Calculated properties

At the HSE06 level, rock-salt SrO (space group Fm-3m) (temperature: 600) shows a lattice thermal conductivity along c at 600 K by the Boltzmann equation in HSE06 of 5.21 W/(m K).